Simulation summary

TASK predicts that Ga-on-As defect near the interface of Al2O3 on an As-terminated GaAs(001) substrate (1.5 Å into the GaAs from interface 2, the lower As-terminated (001) face of GaAs against Al2O3, at a site bonded to 1 Al + 1 As + 2 Ga) (remark: one site in one model; a metastable level in HSE06; includes a wider rearrangement of the stack; not converged with the cell's size; the same calculation in HSE06 missed its lab check) has an ε(+1/0) − E_VBM, GaAs of 0.18 eV.

HSE06-D3(BJ)//r2SCAN+rVV10 predicts that the etch step (*O)SiF3 + HF(g) + HF(g) → *OH + HF(g) + SiF4(g) (HF breaking the last Si-O back bond, with a second HF as the proton's relay; once the site has reacted with 2 HF) on α-quartz SiO2(10-10) with 7.6 vicinal silanols per nm² (simulation cell of 1.31 nm²) (remark: not checked against measurements) has a pre-reaction coadsorption energy of the two molecules (negative values indicate binding) of -1.10 eV, a net energy change from isolated reactants to isolated products of -0.20 eV, a reaction energy from separated reactants to adsorbed products of -0.71 eV and an E_des (both gaseous products together) of 0.51 eV.

r2SCAN+rVV10 gives the band of the skeletal bend at N bonded to two C, Ir and Ti (mixed with the skeletal bend at Ti bonded to three Ir and three N; the lower in wavenumber of 2 such; 2 modes per cell) at the reacting site after the step Ti(NMe2)4 → Ti(NMe2)3* + NMe2* on clean Ir(111) surface (in-plane cell area of 1.0 nm²) (remark: the product may have lower forms) a participation of the named motion in the band of 46 %.

r2SCAN gives the N_{S}-Cl_{S} associate in 2H-MoS2 in P6_3/mmc, No. 194 (2H polytype, at the measured lattice, charge 0, C3v symmetry, local vibrational mode: the 2nd highest of 3) a KE(defect N)/KE(mode) of 0.86, a fraction of the mode's kinetic energy on a nearby Cl atom of 0.04, a maximum kinetic energy distribution (KED) fraction among the 3 molybdenum atoms 1.99 Å from the defect's nitrogen of 0.03, a mode KE fraction on one Mo at 1.99 Å from defect N (2nd highest of 3 values) of 0.03, a fraction of the mode's kinetic energy on a Mo atom 1.99 Å from the defect's N atom (3rd largest fraction among 3 such atoms) of 0.03 and an angle of the mode eigenvector to the crystallographic c axis at the defect's nitrogen atom of 1 °.

HSE06 predicts that a Fe_{Ga} center in zinc blende GaAs (overall spin moment 5 μB when the defect charge is 0, 4 μB when it is -1) (remark: such values missed their lab check) has an energy released on relaxing charge state 0 from the equilibrium geometry of charge state -1 to its own of 0.08 eV, a Huang–Rhys factor for lattice relaxation after the charge-state change -1 → 0, evaluated in charge state 0 of 3.6, a ħΩ (charge 0, 0/-1 configuration coordinate) of 20 meV, an energy released on relaxing charge state -1 from the equilibrium geometry of charge state 0 to its own of 0.08 eV, a Huang–Rhys factor for lattice relaxation after the charge-state change 0 → -1, evaluated in charge state -1 of 3.6 and a ħΩ (charge -1, 0/-1 configuration coordinate) of 21 meV.

RPBE//rev-vdW-DF2 gives the reaction HCOOH* → CHOH* + O* on Ru(0001) precovered with 2.9 PF3 per nm² (1.02 nm² cell) (remark: any barrier to entering the layer is left out) an energy of the activated complex relative to the reactant in the gas phase of 0.90 eV.

r2SCAN+rVV10 gives the reaction NH2* → NH* + H* (decomposition of an adsorbed fragment; the group's H moves to a surface Ge atom that is two bonds from its site, and its N atom bonds to a surface Ge atom that is bonded to its site) at neighbouring atoms of two dimers in one row (Ge-NH2 and Ge-H) on otherwise bare Ge(001)-(2×1) (A = 2.56 nm² per surface cell) (remark: this method missed its lab check on barriers; a spin crossing wasn't calculated; a state with two lone dangling bonds may have a lower, spin-polarized form; may be too high, as neighbouring dimers tilt alike at a saddle) an activation energy barrier (E_a) of 1.95 eV.

r2SCAN+rVV10 gives the reaction AlMe3 → AlMe2* + Me* (dissociative adsorption) on uncovered rutile TiO2(110) (A = 1.15 nm² per surface cell) (remark: sensitive to the slab's thickness) a transition-state interatomic distance of the Al–O bond made in the reaction of 1.92 Å, a transition-state interatomic distance of the C–Ti bond made in the reaction of 2.39 Å, a R(Al-C) in the transition-state geometry, bond broken of 2.08 Å and a lower bound on the TS imaginary frequency of 67 cm⁻¹.

r2SCAN predicts that the Ta_{Hf}-Si_{Hf} associate in HfZrO4 in Pc, No. 7 (polar orthorhombic phase, Hf and Zr in alternate (001) planes, charge -1, atom: Si with 3 O at 1.73 to 1.79 Å, part of the defect) has a Si Bader charge q (ground state) of 1.92 e.

r2SCAN+rVV10 on r2SCAN geometries gives interstitially incorporated Ag in amorphous La2Si2O7 (defect charge 0, energetically preferred site of each cell, arithmetic mean over cells) (remark: not checked against measurements; a learned potential made the glass; the glass settled further in some cells) an incorporation energy with respect to bulk Ag of 2.30 eV and an incorporation energy relative to an isolated Ag atom of -0.87 eV.

DD-PBE0 on HSE06 geometries gives a Pd_{Ga} center in β-Ga2O3 (charge -1, spin 1, on the Ga site with 6 O at a mean 2.00 Å, about Cs symmetry) an integrated spin density summed over all Ga sites of 0.01 electrons, an integrated spin density summed over all O sites of 0.54 electrons and an integrated spin density summed over all Pd sites of 1.44 electrons.

HSE06 on r2SCAN+rVV10 geometries predicts that K/Nb co-doped perovskite BaTiO3 (1 K_Ba + 1 Nb_Ti per 8 f.u.) (one quasi-random realization, no residual stress) (remark: not checked against measurements) has an energy measured from the phase-separated perovskites 0.875 BaTiO3 + 0.125 KNbO3 of 21.1 meV per formula unit.

r2SCAN gives a Mn_{Al} center in NbAl3 in I4/mmm, No. 139 (lowest-energy inequivalent site, rich limits bounded by the elemental phases or spontaneous vacancy formation, competing compounds not considered) (remark: not checked against measurements) a defect formation energy of dissolved Mn, Nb-rich chemical potentials, bulk Mn reference of 0.09 eV and a defect formation energy of dissolved Mn, Al-rich chemical potentials, bulk Mn reference of 0.73 eV.

r2SCAN+rVV10 gives a loss peak (mostly the scissor of NH2 bonded to Si) in the infrared difference spectrum (after less before, reacting groups only, field normal to the surface, 20 cm-1 line width) of the step N-H* + SiMe3(NMe2) → N-SiMe3* + HNMe2 on β-Si3N4(10-10) with 4.5 NH2/nm² and 4.5 NH/nm² (in-plane cell area of 1.3 nm²) (remark: such values missed their lab check in r2SCAN+rVV10; the product may have lower forms) a harmonic vibrational frequency of 1584 cm⁻¹.

HSE06 predicts that a H_{i} center in α-quartz GeO2 in P3_121, No. 152 (overall spin moment 0 μB when the defect charge is +1, 1 μB when it is 0) (remark: one charge is never the lowest (negative U)) has a (1+/0) level relative to the valence band maximum of 5.19 eV and a donor ionization energy (1+/0) of 0.39 eV.

HSE06-D3(BJ)//r2SCAN+rVV10 predicts that the reaction O-H* + SiI4 → O-SiI3* + HI (first ligand exchange) on α-Al2O3(0001) hydroxylated to 15.3 bridging OH/nm² (in-plane supercell area of 1.37 nm²) has a calculated band gap of the thin slab before the reaction step (surface states included) of 5.65 eV, an ε_HOMO of the starting slab relative to the vacuum level of -6.32 eV, a lowest unoccupied orbital energy of the unreacted slab on the vacuum scale of -0.67 eV, a calculated electronic gap of the thin slab model with its surface states following the reaction and release of any volatile product of 4.41 eV, a highest occupied orbital energy E_HOMO of the reacted slab (vacuum level at zero, any gaseous product desorbed) of -6.94 eV and a lowest unoccupied orbital energy of the slab on the vacuum scale after the step, once any gaseous product has left of -2.53 eV.

rev-vdW-DF2 predicts that an ordered monolayer of the carboxylic acid C7H6O2 (R-COOH → RCOO* + ½ H2, R = phenyl) on adsorbate-free RuAl(110) (2-molecule cell, 3.19 molecules/nm²) (remark: this kind of calculation missed its lab check; r2SCAN+rVV10's magnetism here may be an artefact; such changes were mostly too negative; a carboxylate has bent over, and binds through its carbon too; a ring has leant over, and binds through its carbons) has a work-function modification Δϕ due to the coating of -1.14 eV.

harmonic transition-state theory on r2SCAN+rVV10//rev-vdW-DF2 predicts that the splitting of surface-bound Si2H6 into surface-bound SiH3SiH2 and H on the Ni/Si-terminated (111) face of NiSi already carrying 1.7 CH2CHCH2 adsorbates per square nanometer (in-plane cell area 1.16 nm²) (remark: the same calculation in rev-vdW-DF2 missed its lab check on clean surfaces' barriers; an adsorbed state may be short-lived; it may split as it lands) has a log10 of the forward rate constant in s⁻¹ at 200 °C of 12.6, a log10 of the forward rate constant in s⁻¹ at 300 °C of 12.3 and a log10 of the forward rate constant in s⁻¹ at 400 °C of 12.2.

r2SCAN predicts that the (210) surface plane of TiC in Fm-3m, No. 225 (15.5 Å thick slab, relaxed (1×1) surface cell, cleaved between planes 0.97 Å apart, both surfaces terminated by Ti and C, topmost C atom) (remark: may depend on the slab's thickness) has a vertical shift from the bulk lattice site (positive towards the vacuum) of -0.04 Å, a lateral atomic relaxation from the bulk-truncated position of 0.14 Å, a QTAIM atomic charge of -1.63 e and a closest C-Ti contact of 2.013 Å.

HSE06 ΔSCF on r2SCAN+rVV10 geometries predicts that a C atom (in C5H5Zr; bonded to H, 2 C and Zr; one of 5 alike) of the adsorbed product of the step O-H* + (O)2Zr(C5H5)(NMe2)* → (O)3Zr(C5H5)* + HNMe2 (earlier: ZrCp(NMe2)3 binds at O-H and loses NMe2 as HNMe2, then the grafted group loses NMe2 as HNMe2 to another O-H) on hydroxylated monoclinic ZrO2(-111) surface (4.5 bridging OH/nm²) (at a coverage of 0.75/nm²) (remark: its lab check passed, but had no case like this; the product may have lower forms) has a C 1s core-level binding energy (CLBE, from the surface's pre-adsorption vacuum level, aligned to one measured peak) of 289.69 eV.

r2SCAN ΔSCF on r2SCAN+rVV10 geometries predicts that a Si atom (bonded to 2 N and 2 C) of intact adsorbed SiMe2(NMe2)2 on monoclinic HfO2(001) after fluorination, with 7.6 F atoms/nm² in bridge sites (at a coverage of 0.95/nm²) (remark: its lab check passed, but had no case like this; one of several forms of this termination; the surface is metastable, as it has a lower form) has a Si 2p3/2 core-level binding energy (CLBE, from the surface's pre-adsorption vacuum level, aligned to one measured peak) of 106.67 eV.

HSE06 predicts that the Ge_{Ga}-Fe_{Ga} associate in wurtzite GaN (charge 0, spin 2, about C1 symmetry, nucleus: Ga with 4 N at 1.90 to 2.00 Å, 3.17 Å from the atom with the most spin) (remark: the isotropic part lacks core polarization) has a ⁶⁹Ga principal hyperfine coupling constant (smallest in magnitude) of 7.00 MHz, an intermediate-magnitude principal value of the ⁶⁹Ga hyperfine tensor of 7.91 MHz and a gallium-69 hyperfine parameter along the principal axis of strongest coupling of 9.11 MHz.

PBEsol ΔSCF on r2SCAN geometries gives a Ti atom (bonded to 3 O at 2.04 to 2.20 Å and 3 N at 2.07 to 2.14 Å; bonded to the added O; in the electrode's outer plane that the polarization points away from) at interstitial O (1.5 Å into the orthorhombic Hf0.5Zr0.5O2 from the electrode's outer plane that the polarization points away from) in a stack of orthorhombic Hf0.5Zr0.5O2 between TiN(111) electrodes with 5.6 more O per nm² (remark: atoms' shifts narrowly missed their lab check; one small model of the interface; the oxide has a head-to-head domain wall; includes a wider rearrangement of the stack; atoms move off their sites) a ΔBE (Ti 2p, same atom, with defect minus without) of 0.06 eV, an initial-state component of the Ti 2p CLS vs. the same atom in the defect-free cell of 0.07 eV and a final-state (screening) contribution to the Ti 2p binding energy shift relative to the same atom in the defect-free structure of -0.01 eV.

PBEsol gives randomly distributed substitutional In on W sites in W in Im-3m, No. 229 (12.0 for every 100 atomic sites of the perfect crystal) a g(E_F), electronic density of states per atom at the Fermi level of 0.46 states/(eV atom).

r2SCAN+rVV10 predicts that an antiparallel bilayer of H-WTe2 on ZrS2 in AbC BaB stacking (sites lettered from the bottom, anions in capitals, strained to a common lattice) (remark: not checked against measurements; rough, as the gap is nearly or fully closed) has an E_VBM(K) − E_vac (top side) of -4.953 eV, a proportion of the valence-band-edge state localised in layer 1 from the bottom of 0.00 %, a proportion of the valence-band-edge state localised in layer 2 from the bottom of 100 %, a vacuum-aligned CBM at M (top-side vacuum reference) of -4.974 eV, a projected weight of the lowest-energy conduction band state on layer 1 from the bottom of 100 % and a projected weight of the lowest-energy conduction band state on layer 2 from the bottom of 0.00 %.

collision theory for hard spheres 5 Å across gives the gas-phase protolysis of the scandium complex Sc(N(CH3)2)3 by CH3OH to give Sc(N(CH3)2)2(CH3O) + HN(CH3)2 (remark: not checked against measurements; no saddle was found, and the real rate may be far lower) a log10 of an upper limit on the rate constant (cm³ molecule⁻¹ s⁻¹) at 100 °C in the high-pressure limit of -9.4, a log10 of an upper limit on the rate constant (cm³ molecule⁻¹ s⁻¹) at 200 °C in the high-pressure limit of -9.3, a log10 of an upper limit on the rate constant (cm³ molecule⁻¹ s⁻¹) at 300 °C in the high-pressure limit of -9.3 and a log10 of an upper limit on the rate constant (cm³ molecule⁻¹ s⁻¹) at 400 °C in the high-pressure limit of -9.2.

ωB97M-V//r2SCAN+rVV10 predicts that the ligand transfer F* + Si(CH3)4 → CH3* + SiF(CH3)3, which hands CH3 to the added Ga atom (originally bonded to 6 F) on (01-12) GaF3 with one additional GaF3 unit (surface area of 2.01 nm² per cell) (remark: r2SCAN+rVV10 missed its lab check on barriers; a higher saddle may lie on the way; a surface atom is also pulled from its site; the barrier may be largely the molecule's release from another site; the saddle covers only part of the step; the saddle may be that of another motion) has a barrier height measured from the adsorbed state of 1.30 eV, a transition state energy with respect to the separated reactants of 0.35 eV and an E_a,rev (from the adsorbed products) of 2.54 eV.

CCSD(T)//ωB97X-D3(BJ) gives gas-phase Sb(NCO)3 fragmentation yielding Sb(NCO)2 and NCO (remark: not checked against measurements) a bond strength (BDE, 0 K) of 3.46 eV.

r2SCAN predicts that C_O with added H near the a-SiO2/a-InGaZnO4 interface (z = 1.2 Å into amorphous SiO2, with z = 0 at interface 1) (remark: one site in one model; includes a wider rearrangement of the stack; an unsure charge correction; the passivant doesn't stay bonded at the defect; the defect moves or rebonds away from this site; not checked against measurements) has an energy gain on capture of a free H atom (positive if bound) without change of the charge state +4 of 2.29 eV.

transition-state theory on rev-vdW-DF2//r2SCAN+rVV10 gives the reaction SiH2Cl2(g) → SiHCl2* + H* (dissociative adsorption) at the two atoms of one dimer (bare Si and bare Si) on clean Si(001)-2×1 (2.36 nm² cell) (remark: r2SCAN+rVV10 missed its lab check on barriers) a base-10 logarithm of the rate constant (s⁻¹) at 800 °C, with the adsorbed state as the initial state of 10.3 and a base-10 logarithm of the rate constant (s⁻¹) at 1000 °C, with the adsorbed state as the initial state of 10.5.

rev-vdW-DF2 gives Cu(CH3NC(CH3)NCH2) adsorbed on Al/Cu-terminated η2-CuAl(001) (axes b < c < a) a nearest-neighbor distance from adsorbate Cu to surface Cu of 2.38 Å, a d(Cu_ads–Al_surf), shortest of 2.40 Å, a d(C_ads–Al_surf), shortest of 2.06 Å, a d(N_ads–Al_surf), shortest of 2.06 Å, a largest C-N bond length inside the adsorbate of 1.48 Å and an internal C-C bond length of the adsorbate of 1.50 Å.

optB88-vdW//rev-vdW-DF2 gives CH3NCH2 on the (101) face of Al/Cu-terminated θ-CuAl2 (remark: the same calculation in rev-vdW-DF2 missed its lab check) a binding energy to the surface (negative if bound) of -1.64 eV and a formation energy E_f with respect to gaseous CH4, NH3 and H2 of 1.40 eV.